Computed values

| Formula | Space group | Case | Theory | Remark | Formation energy [eV] |
|---|---|---|---|---|---|
| Nb5Sr5O17 | Pnnm, #58 | neutral Nb monovacancy, Nb-rich chemical potential, lattice site 2c, frac. coords. [0, 0.5, 0] | r2SCAN | - | 3.03 |
| Rh5Sc2SiB2 | P4/mbm, #127 | neutral Rh monovacancy, Rh-rich chemical potential, lattice site 2c, frac. coords. [0, 0.5, 0.5] | r2SCAN | - | 2.46 |
| HfCr3Cu2S8 | Pmna, #53 | neutral Cu monovacancy, in the copper-rich limit | r2SCAN | - | 1.48 |
| Y2OS2 | P21/c, #14 | neutral O monovacancy, in the oxygen-rich limit | r2SCAN | - | 6.82 |
| Hf3Ge2 | P4/mbm, #127 | neutral Ge monovacancy, in the germanium-rich limit | r2SCAN | - | 3.43 |
| Ba2MnTe3 | Pnma | neutral Ba vacancy, site 4c at 0.25 0.25 0.96, Ba-rich | r2SCAN+rVV10 | - | 6.06 |
| Ag2SiO3 | P212121 | neutral O vacancy, site 4a at 0.1 0.94 0.96, O-rich | r2SCAN | - | 3.59 |
| Al2Ni6Dy3 | Im-3m, #229 | neutral Al monovacancy, in the aluminum-rich limit | r2SCAN | - | 2.59 |
| La3YIr8 | R3m | neutral La vacancy, site 3a at 0 0 0.5, La-rich | r2SCAN | - | 3.09 |
| discandium carbide (Sc2C) | P-3m1, #164 | neutral C monovacancy, in the carbon-rich limit | r2SCAN | - | 1.71 |
| full-Heusler GaVFe2 | - | neutral Fe monovacancy, in the iron-rich limit | r2SCAN | - | 1.08 |
| BiInSe | Pnma | neutral Se vacancy, Se-rich | r2SCAN+rVV10 | - | 2.54 |
| NiZnSn | F-43m | neutral Sn vacancy, Sn-rich | r2SCAN | - | 2.68 |
| InSbS | C2/m, #12 | neutral In monovacancy, in the indium-rich limit | r2SCAN+rVV10 | - | 2.23 |
| calcio-olivine (C2S) | - | neutral O monovacancy, lattice site 8d, (x, y, z) = (0.16, 0.56, 0.3), μ_O at the O-rich limit | r2SCAN | - | 6.36 |
| W2SeS3 | Pm, #6 | neutral S monovacancy, 1b position, fractional coordinates (0.33, 0.5, 0.24), sulfur-rich conditions | r2SCAN+rVV10 | - | 3.23 |
| Ag5YBa2S6 | C2/m, #12 | neutral Ag monovacancy, 2a site (0, 0, 0), Ag-rich conditions | r2SCAN | - | 0.66 |
| PtCoSr3O6 | C2/c, #15 | neutral Co monovacancy, in the cobalt-rich limit | r2SCAN+U | - | 3.14 |
| Nb2Al | P42/mnm | neutral Al vacancy, site 2a at 0 0 0, Al-rich | r2SCAN | - | 3.59 |
| Sn2CaSrO6 | Pmn21, #31 | neutral O monovacancy, 2a site (0, 0.28, 0.57), O-rich conditions | r2SCAN | - | 4.71 |
| Nb2HfSi2 | P4/mbm, #127 | neutral Nb monovacancy, in the niobium-rich limit | r2SCAN | - | 3.42 |
| VLiRb2S4 | Fddd, #70 | neutral Rb monovacancy, in the rubidium-rich limit | r2SCAN+rVV10 | - | 4.33 |
| τ-boride AlNi20B14 | - | neutral B monovacancy, 32f (0.19, 0.19, 0.19), under boron-rich growth conditions | r2SCAN | - | -0.15 |
| distorted inverse spinel lithium copper vanadate | - | neutral Li monovacancy, in the lithium-rich limit | r2SCAN | - | 4.41 |
| SnTi9O20 | C2/m, #12 | neutral Ti monovacancy, 4i, frac. coords. 0.4 0 0.4, μ_Ti at the Ti-rich limit | r2SCAN | - | 13.71 |
| CaSnB2O6 | R-3, #148 | neutral Ca monovacancy, in the calcium-rich limit | r2SCAN | - | 12.02 |
| LaNi2In | Pmma | neutral In vacancy, In-rich | r2SCAN | - | 1.82 |
| EuPdP | P63/mmc | neutral Eu vacancy, Eu-rich | r2SCAN | - | 4.47 |
| Nb4CaO11 | P6322, #182 | neutral Nb monovacancy, Wyckoff position 6g (0.64, 0, 0), Nb-rich limit | r2SCAN | - | 13.85 |
| NbTiN2 | P4/mmm, #123 | neutral Nb monovacancy, in the niobium-rich limit | r2SCAN | - | 0.51 |
| cubic perovskite barium titanium oxide | - | neutral O monovacancy, in the oxygen-rich limit | r2SCAN | Another defect let the crystal relax to a form that is 6 meV per atom lower, so the crystal is unstable at 0 K, and these numbers are for the undistorted form | 4.80 |
| Al5C3N | P63/mmc, #194 | neutral C monovacancy, 2a site (0, 0, 0), C-rich conditions | r2SCAN | - | 3.45 |